DFT results

Task: estimate the rev-vdW-DF2 result for CH3OH* → CH2OH* + H* on Ru(0001) precovered with 1.3 cod nm⁻² (1.59 nm² cell, cod: 1,5-cyclooctadiene) (remark: not checked against measurements).
Answer: reaction energy (each species adsorbed separately) -0.28 eV

Q: What does HSE06 ΔSCF on r²SCAN+rVV10 geometries give for a C atom (in C8H25HfN4; bonded to 3 H and N; one of 8 alike) of reacted Hf(NMe2)4 (turned into C8H25HfN4 (with H from the slab, on F)) on GaN(10-10), with one F on each top Ga and one H on each top N (adsorbed at an areal density of 1.01/nm²) (remark: not checked against measurements; other products may be lower)?
A: The core-level C 1s binding-energy shift (relative to C bonded to 3 H and N in gaseous Hf(NMe2)4, a mean over 8 such atoms) is 0.46 eV.

Q: What does PBEsol on HSE06 geometries give for a Ca(Hf)-H(i) pair in monoclinic hafnia (P2_1/c) (charge 0, spin 1/2, about C1 symmetry, nucleus: O with 3 Hf at 2.10 to 2.15 Å and 1 O at 2.31 Å, 2.31 Å from the atom with the most spin) (remark: this charge is never the stable one)?
A: The isotropic ¹⁷O hyperfine coupling a is -33.8 MHz, the axial ¹⁷O hyperfine coupling b (A∥ = a + 2b) is -50.6 MHz, the quadrupole coupling eQVzz/h of ¹⁷O is -4.90 MHz and the net spin on the atom (in its Voronoi cell) is 0.326 electrons.

Q: What does DFT (r2SCAN) give for an O atom (bonded to 3 In and 1 Zn; 3.17 Å from the defect) at an O vacancy holding one H (charge +1; as H on metal; the missing O was bonded to 3 In and 1 Zn; nearest metals In at 2.0 Å, Zn at 2.3 Å, In at 2.4 Å, In at 2.5 Å and Zn at 2.8 Å) in amorphous indium gallium zinc oxide with an atomic ratio of In:Ga:Zn = 2:1:3 (remark: not checked against measurements; a learned potential made the glass; without the cell's charged background, about 0.2 eV higher per unit of positive charge; with the core hole its sign may differ)?
A: The initial-state O 1s binding-energy shift (relative to its element's mean in the defect-free film) is 0.26 eV and the initial-state O 1s binding-energy shift (relative to the same atom without the defect) is -0.03 eV.

Q: What does ωB97X-D3(BJ) give for the transition state of the gas-phase ligand exchange Ni(CH2CHCH2)2 + SiH3N(CH3)2 → Ni(CH2CHCH2)(N(CH3)2) + SiH3CH2CHCH2 (step 1 of 2 on the singlet surface)?
A: The Ni-C distance (bond that the reaction breaks) is 2.16 Å, the Ni-C Mayer bond order (bond that the reaction breaks) is 0.85, the Si-N distance (bond that the reaction breaks) is 2.00 Å, the Si-N Mayer bond order (bond that the reaction breaks) is 0.53, the Ni-N distance (bond that the reaction forms) is 1.93 Å and the Ni-N Mayer bond order (bond that the reaction forms) is 0.51.

Task: estimate the harmonic transition-state theory on RPBE//rev-vdW-DF2 result for the reaction Mo(C6H6)* → Mo* + C6H6* on Mo(321) (remark: an adsorbate's ring lies on the surface, and has nearly left its metal).
Answer: log10 of the forward rate constant in s⁻¹ (200 °C) 9.2, log10 of the forward rate constant in s⁻¹ (300 °C) 9.9 and log10 of the forward rate constant in s⁻¹ (400 °C) 10.4

Q: What does HSE06 on r²SCAN+rVV10 geometries give for wurtzite ZnO with Na on 4.17% of the cation sites and compensating vacancies on 2.08% of the O sites (stress-free, one quasi-random Zn46Na2O47 cell, lowest unconstrained path found for polarization reversal in 48 formula units) (remark: not checked against measurements)?
A: The switching barrier is 44.9 meV per formula unit.

Task: estimate the r²SCAN+rVV10 result for one Ar atom in InGaZnO4 in the amorphous state (at one cell's bottleneck, in a ring of 3 Ga, 1 In, 1 Zn and 5 O atoms, centred 1.09 Å from the nearest atom of the undisturbed glass, closest contact Ar to O 2.53 Å) (remark: a learned potential made the glass; bonds of the glass change; a lower path may be missing; the top is approximate, as no saddle converged).
Answer: length of the hop over the barrier 3.8 Å, largest net move of an atom of the glass in the hop over the barrier 2.0 Å, barrier of that single hop from its shallower side (at coarser settings) 0.94 eV and barrier of that single hop from its deeper side (at coarser settings) 2.12 eV

Task: estimate the r²SCAN with half a core hole result for an O atom (neighbours Ga at 1.80 Å (which has 4 O), Ga at 1.81 Å (4 O), Zn at 1.94 Å (4 O); 2.79 Å from the defect) at an O vacancy (charge +2; the missing O was bonded to 2 Ga and 1 Zn; nearest metals Zn at 2.2 Å, Ga at 2.7 Å, Ga at 3.3 Å, Ga at 3.5 Å and Zn at 3.5 Å) in amorphous Ga-Zn oxide (Ga:Zn = 2:1) (1 eV broadening, energy scale calibrated to ZnO's measured peak) (remark: not checked against measurements; a learned potential made the glass).
Answer: peak cross-section of the O K-edge absorption (1st of 2 peaks) 1.59 Mb and peak cross-section of the O K-edge absorption (2nd of 2 peaks) 0.71 Mb

Task: estimate the RPBE result for a single hydrogen atom on the (0001) face of zinc (remark: not checked against measurements).
Answer: adsorption energy from the free atom (negative if bound) -1.697 eV

Q: What does harmonic transition-state theory on rev-vdW-DF2 give for SiCl2I_ad → SiClI_ad + Cl_ad on TiSi2(021) (C49 phase, Si termination, axes b > c > a) (remark: this method missed its lab check on barriers; the surface itself rearranges; a bond is so stretched that an adsorbate may be little more than its pieces; further bonds break past the saddle)?
A: The log10 of the forward rate constant in s⁻¹ (200 °C) is 12.4, the log10 of the forward rate constant in s⁻¹ (300 °C) is 12.4 and the log10 of the forward rate constant in s⁻¹ (400 °C) is 12.4.

Task: estimate the hybrid DFT (HSE06) result for a C(N)-Zn(Al) pair in AlN (aluminum nitride) (ground-state configuration in each charge state) (remark: the spin is unsure; not checked against measurements).
Answer: transition level above valence band (0/-1) 1.49 eV, pressure coefficient of the transition level's height above the valence band (0/-1) 3 meV/GPa and pressure coefficient of the transition level's depth below the conduction band (0/-1) 40 meV/GPa